Computed values

Within r²SCAN, Ti2Cu7 (Fmmm) is found to have a density of electronic states g(E) within roughly 0.2 eV on either side of the Fermi level of 0.637 states/eV per atom.
Cd₃NbAu₄ (P4/mmm) was studied in PBEsol, where its volume per atom equals 17.9 Å^3/atom.
Within r2SCAN+D3(BJ), S (Pnnm) (at 6 GPa) (remark: doubtful) is found to have a directional harmonic mean hole mass ⟨1/m_h*⟩⁻¹ of 0.990 m0.
Pb6CdSTe6 (R3m) (+1% biaxial strain in the (0001) plane) was studied in GFN1-xTB (tight binding), where its volume per atom equals 29.1 Å^3/atom.